Computed values

compound & space group & case & method & remark & result \\
\hline
reduced-density amorphous InGaZnO$_{4}$ (ρ = 4.75 g cm⁻³) & - & O atom (bonded to 1 Ga and 2 Zn; to 1 In, 1 Ga and 1 Zn without the defect; 2.35 Å from the defect) at an O vacancy (charge +2; the missing O was bonded to 2 In and 2 Zn; nearest metals Zn at 1.9 Å, Zn at 2.3 Å, In at 2.3 Å, In at 3.0 Å and Zn at 3.3 Å) & HSE06 on r2SCAN geometries & such values missed their lab check; a learned potential made the glass; the structure isn't a minimum in HSE06; includes a lasting rearrangement of the glass & ¹⁷O quadrupole coupling constant (C_Q) 3.57 MHz \\
SiH2(NEt2)2 adsorbed on α-cristobalite SiO2(101) with 4.9 single silanols per nm² & - & coverage 0.61 per nm², intact & RPBE-D3//r2SCAN+rVV10 & the same calculation in r2SCAN+rVV10 missed its lab check & adsorption energy, negative when adsorption is favourable -0.96 eV \\
self-localized holes in the peroxide configuration (q = +2) in an amorphous In-Zn-O network with 1 In to every 5 Zn & - & on atoms within a few Å of an O site at the top of the valence band, originally bonded to Zn at 1.94 Å, Zn at 1.99 Å, Zn at 2.03 Å, Zn at 2.06 Å, Fermi level at the conduction band minimum, against the perfect film & HSE & a learned potential made the glass; not checked against measurements, and a related check on crystals missed; one site in one model; includes a lasting rearrangement of the glass & E$_{f}$ (q = +2) 3.22 eV \\
CCC adspecies on the Al termination of RuAl(100) & - & - & optB88-vdW//rev-vdW-DF2 & the same calculation in rev-vdW-DF2 missed its lab check & formation energy w.r.t. CH$_{4}$(g) + H$_{2}$(g) 6.22 eV \\
bismuth-doped ZrO$_{2}$ in the polar Pca2_1 phase, Bi on 6.25% of cation sites with compensating V_O on 1.56% of O sites & - & stress-free, one quasi-random Zr30Bi2O63 cell, single domain, axis 1 the long one and 3 along the polarization as counted from fluorite & GGA-PBEsol & not checked against measurements & piezoelectric constant e$_{33}$ -1.44 C m⁻²; piezoelectric constant e$_{31}$ -1.66 C m⁻²; piezoelectric constant e$_{32}$ -1.80 C m⁻²; piezoelectric constant e$_{15}$ -0.30 C m⁻²; piezoelectric constant e$_{24}$ 0.73 C m⁻² \\
interstitial H in amorphous In-Ga oxide (In:Ga = 3:1) & - & charge -1, with H bonded to In at 1.80 Å, In at 2.00 Å, and 2.35 Å from the nearest O & r²SCAN & a learned potential made the glass; this method's wavenumbers just missed their lab check & highest H vibrational frequency in the harmonic approximation 1638 cm⁻¹; Bader atomic charge of H -0.41 e \\
near-interfacial H_i defect in an a-Hf$_{0.5}$Zr$_{0.5}$O$_{2}$/a-SiO$_{2}$ stack & - & 4.5 Å into the amorphous Hf0.5Zr0.5O2 from interface 1, bonded to 1 O at charge +2, bonded to 1 Hf + 1 Zr at charge -2 & r²SCAN & one site in one model; a metastable level in HSE06; the H stays a proton, with its electrons on the stack's own atoms; its depth differs with its charge; the same calculation in HSE06 missed its lab check & defect level (0/-1) above E$_{V}$ of a-Hf$_{0.5}$Zr$_{0.5}$O$_{2}$ 1.75 eV \\
the reaction CH* → C* + H* on Ir(111) & - & - & optB88-vdW//rev-vdW-DF2 & not checked against measurements & reaction energy with each species adsorbed separately 0.50 eV \\
tetragonal PbTiO3 & P4mm & S on O's site, on the 1b site with 1 Ti neighbours at a mean 1.76 Å, with the pure elements as reservoirs & r2SCAN with HSE06 band edges & not checked against measurements & defect formation energy E^f for a mid-gap Fermi level 3.18 eV; most stable charge state with the Fermi level at midgap 0.00 e \\
IrIn3 & P42/mnm & r2SCAN structure & HSE & - & ρλ along the a axis at constant λ 54.0 ×10⁻¹⁶ Ω m²; c-axis ρ₀λ figure of merit in the constant-mean-free-path approximation 44.4 ×10⁻¹⁶ Ω m²; ρλ product (constant mean free path, from the direction-averaged conductivity) 50.4 ×10⁻¹⁶ Ω m² \\
gaseous PCl2Br⁺ & - & doublet, cation of: bromodichlorophosphine & ωB97X-D3(BJ) & - & mode 1 harmonic frequency (6 modes sorted low to high) 160 cm⁻¹; mode 2 harmonic frequency (6 modes sorted low to high) 177 cm⁻¹; mode 3 harmonic frequency (6 modes sorted low to high) 249 cm⁻¹; mode 4 harmonic frequency (6 modes sorted low to high) 441 cm⁻¹; mode 5 harmonic frequency (6 modes sorted low to high) 623 cm⁻¹; mode 6 harmonic frequency (6 modes sorted low to high) 673 cm⁻¹ \\
gas-phase dissociative electron attachment e⁻ + In(NMe2) → In⁻ + NMe2 & - & - & r2SCAN-D4//ωB97X-D3(BJ) & not checked against measurements; an atom's spin-orbit lowering may be too small & thermochemical threshold at 0 K 1.87 eV \\
reaction of adsorbed MoBr with adsorbed H to give adsorbed Mo and adsorbed HBr on the Si-terminated (110) surface of Mo$_{5}$Si$_{3}$ & - & - & rev-vdW-DF2 & this method puts whole depositions too far uphill & reaction energy with each species adsorbed separately 2.54 eV \\
gaseous AlMeEt⁻ & - & singlet, anion of: ethyl(methyl)aluminium & ωB97X-D3(BJ) & - & zero-point vibrational energy 2.647 eV \\
Gd-doped antipolar orthorhombic Pbca Hf$_{0.5}$Zr$_{0.5}$O$_{2}$ with 6.25% Gd on the cation sites and 1.56% charge-compensating O vacancies on the O sites & - & clamped to the polar phase's (111) plane at 0% biaxial strain, in its own lowest orientation, one quasi-random Hf15Zr15Gd2O63 cell & r²SCAN & not checked against measurements & shortest pseudocubic lattice parameter 5.051 Å; intermediate edge length of the pseudocubic cell 5.112 Å; longest pseudocubic axis 5.269 Å \\
the gas-phase reaction InF3(NMe3) → InF3 + NMe3 & - & - & PBE0-D3(BJ) & - & interatomic distance from indium to the nitrogen atom of the leaving ligand in the reactant 2.253 Å; overall Wiberg-Mayer bond order between the leaving ligand and the rest of the complex 0.38; relaxed force constant of the cleaved bond, before cleavage 121 N/m; Bader charge of the leaving ligand in the reactant 0.18 e; electronic dissociation energy with fragments kept at their geometries in the reactant 186 kJ mol⁻¹ \\